Task: estimate the HSE06@PBE result for the (010) surface of CdHg2ZnS4 [Cm] (8.2 Å film).
Answer: theoretical energy gap 2.07 eV